Calculated properties

Compound; Space group; Case; Functional; avg. 1NN radial relaxation around the defect (+ outward, − inward) [Å]; Maximum host-atom displacement Δr_max [Å]
NaAg₂PS₄; I4̄2m, tetragonal; Ag_Na⁰ defect, 32-atom host supercell; r²SCAN; -0.078; 0.102
Zr₄C₃O; Cmmm, orthorhombic; V_O⁰ defect, 32-atom host supercell; r²SCAN; 0.034; 0.047
LaIrIn₄ intermetallic; Pmma, orthorhombic; V_La⁰ defect, 24-atom host supercell; r²SCAN; -0.061; 0.123
Fe5Ni3; Cmmm; neutral Ni vacancy (next to 10 Fe and 2 Ni), 32-atom cell; PBEsol; -0.029; 0.094
Sc3Zr; C2/m; neutral Zr vacancy, 32-atom cell; r²SCAN; 0.061; 0.087
Hf₂NbGe (hafnium niobium germanide); P4/mmm, tetragonal; Ge_Hf⁰ defect, 32-atom host supercell; r²SCAN; 0.009; 0.201
NaLiSiH₆; P312, trigonal; Na_Li⁰ defect, 72-atom host supercell; r²SCAN; 0.170; 0.190
In₈P₅As₂Sb; Amm2, orthorhombic; P_In⁰ defect (site 4 of 4), 32-atom host supercell; r²SCAN; -0.194; 0.242
TiVInC (titanium vanadium indium carbide); P6₃mc, hexagonal; v_C⁰ defect, 32-atom host supercell; r²SCAN; 0.035; 0.041
IrRh6Zn; P4/mmm; neutral Rh vacancy (next to 8 Rh and 4 Zn), 32-atom cell; r²SCAN; -0.020; 0.055
Y₃PdZn₃Ge₂ (yttrium palladium zinc germanide); P31m, trigonal; Zn_Ge⁰ defect, 54-atom host supercell; r²SCAN; -0.020; 0.066
Cr3Si-type Ta₃Pt; -; V_Pt⁰ defect, 32-atom host supercell; r²SCAN; -0.053; 0.064